compound	case	method	remark	result
free-standing Hf0.5Zr0.5O2 slab (parent phase: polar orthorhombic Pca21, orientation: (110), cation layers: 8)	3 H2O adsorbed for every 37 Å² of each face, alternately stacked Hf and Zr planes, polar direction parallel to c	r2SCAN+rVV10	not checked against measurements	polar displacement in the film's middle as a share of the bulk's (along the bulk's direction) 95 %; polar displacement of the cations relative to the anions in the film's middle (in-plane magnitude) 0.275 Å; polar displacement of the cations relative to the anions in the film's middle (out-of-plane magnitude) 0.000 Å
free-standing ZrO2 slab (parent phase: polar orthorhombic Pca21, orientation: (011), cation layers: 8)	[001] polar axis, oxygen replaced with nitrogen on the positive face and with fluorine on the negative, 1 per face per 38 Å² cell	r2SCAN+rVV10	not checked against measurements	polar displacement in the film's middle as a share of the bulk's (along the bulk's direction) 85 %; polar displacement of the cations relative to the anions in the film's middle (in-plane magnitude) 0.157 Å; polar displacement of the cations relative to the anions in the film's middle (toward the positive face) 0.208 Å
a free-standing (101) film of 12 cation layers cut from polar orthorhombic (Pca21) HfO2	polar axis c, with 1 × (F⁻ added on the positive face and O replaced by F on the negative face) per 36 Å² cell	r2SCAN+rVV10	not checked against measurements	polar displacement in the film's middle as a share of the bulk's (along the bulk's direction) 106 %; polar displacement of the cations relative to the anions in the film's middle (in-plane magnitude) 0.206 Å; polar displacement of the cations relative to the anions in the film's middle (toward the positive face) 0.223 Å
(11-20) slab in vacuum with 10 cation layers cleaved from bulk wurtzite AlN (space group P6_3mc)	3 HF(ads) per side per cell, cell area 27 Å²	r2SCAN+rVV10	not checked against measurements	polar displacement in the film's middle as a share of the bulk's (along the bulk's direction) 101 %; polar displacement of the cations relative to the anions in the film's middle (in-plane magnitude) 0.591 Å; polar displacement of the cations relative to the anions in the film's middle (out-of-plane magnitude) 0.000 Å
(11-20) slab in vacuum with 10 cation layers cleaved from bulk wurtzite ZnO (space group P6_3mc)	under +2% biaxial strain, clean surfaces	r2SCAN+rVV10	not checked against measurements	polar displacement in the film's middle as a share of the bulk's (along the bulk's direction) 100 %; polar displacement of the cations relative to the anions in the film's middle (in-plane magnitude) 0.664 Å; polar displacement of the cations relative to the anions in the film's middle (out-of-plane magnitude) 0.000 Å
a free-standing (10-10) film of 6 cation layers cut from wurtzite (P63mc) GaN	2×1 cell, with 1 H2O taken up on each face per 33 Å² cell	r2SCAN+rVV10	not checked against measurements	polar displacement in the film's middle as a share of the bulk's (along the bulk's direction) 100 %; polar displacement of the cations relative to the anions in the film's middle (in-plane magnitude) 0.641 Å; polar displacement of the cations relative to the anions in the film's middle (out-of-plane magnitude) 0.000 Å